First-principles data

Ti2SbS6 in C2/m by r2SCAN+rVV10 -> E_form -1.06 eV per atom
CsTl2LaBr6 in R3 by r2SCAN+rVV10 shifted to the HSE06 gap -> lowest photon energy with direct absorption coefficient α_dir ≥ 1 μm⁻¹ 4.93 eV, calculated onset–gap separation (E_onset − E_gap) 0.33 eV, lowest photon energy with direct absorption coefficient α_dir ≥ 10 μm⁻¹ 5.38 eV, direct-transition absorption coefficient α(589 nm) 0.00 per μm, ideal solar cell efficiency for a 0.5 μm thick absorber with direct absorption only 0.0 %
Sr3Pd2Pt7 in R-3m by DFT-r2SCAN -> elastic tensor component C11 228 GPa, elastic tensor component C12 104 GPa, elastic tensor component C13 94.7 GPa, elastic tensor component C33 242 GPa, elastic tensor component C44 53.7 GPa, elastic tensor component C14 9.0 GPa
RbSrMnCl5 in C2/c by r2SCAN+U+rVV10 -> hull distance 90 meV/atom, theoretical density 2.61 g/cc
ScAu8Zn4 in I4/mmm by DFT-r2SCAN -> Zn quadrupolar coupling constant C_Q (absolute value) 8.06 MHz, frequency of the uppermost Zn NQR line 2.33 MHz
Zr2SeS2 in C2/m by DFT-r2SCAN -> shortest Zr–S distance 2.52 Å, shortest Zr–Se distance 2.66 Å
Ni3In2Te2 in R-3m by DFT-r2SCAN -> bulk modulus 68 GPa
Hf4GaPN2 in P-6m2 by DFT-r2SCAN -> optical dielectric constant (real part, 633 nm) 1.8, dielectric loss factor ε″ at 633 nm wavelength 19
Cs2RbTaTe4 in I-42m by r2SCAN+rVV10 shifted to the HSE06 gap -> index of refraction at 589 nm for light polarized perpendicular to the c-axis 2.74, n_c(589 nm) 2.61
YCmV2O8 in I-4m2 by r2SCAN shifted to the HSE06 gap -> index of refraction at 589 nm for light polarized perpendicular to the c-axis 2.03, n_c(589 nm) 2.19
TaFeOsAl in F-43m by DFT-r2SCAN -> calculated minimum direct band gap with spin-orbit coupling 0.77 eV
MnFeIrGa in F-43m, 193Ir nuclear gamma resonance (NGR) spectrum by DFT-r2SCAN -> iridium isomer shift referenced to metallic iridium 0.27 mm/s
LiSbS2 in C2/c by r2SCAN shifted to the HSE06 gap -> static refractive index n(0) 3.09, high-frequency relative permittivity 9.57, index of refraction at 589 nm 3.60, birefringence Δn at long wavelengths 0.359, birefringence at a wavelength of 589 nm 0.206, lowest photon energy with direct absorption coefficient α_dir ≥ 1 μm⁻¹ 1.28 eV
Ba3Ag3Zn8 in Immm by DFT-r2SCAN -> partial DOS of Ba 5d states at E_F per eV and Ba atom 1.01, partial DOS of Ag 4d states at E_F per eV and Ag atom 0.040, partial DOS of Zn 3d states at E_F per eV and Zn atom 0.007
Lu2FeB6 in Pbam by DFT-r2SCAN -> Lu 5d orbital occupancy per atom 2.2, normalized first moment of the occupied Lu 5d projected density of states about E_F -4.48 eV, Lu 4f orbital occupancy per atom 14, normalized first moment of the occupied Lu 4f projected density of states about E_F -4.26 eV, Fe 3d orbital occupancy per atom 6.8, normalized first moment of the occupied Fe 3d projected density of states about E_F -2.29 eV
Zr6PtC4 in Cmcm by DFT-r2SCAN -> partial DOS of Zr 4d states at E_F per eV and Zr atom 0.37, partial DOS of Pt 5d states at E_F per eV and Pt atom 0.18, partial DOS of C 2p states at E_F per eV and C atom 0.094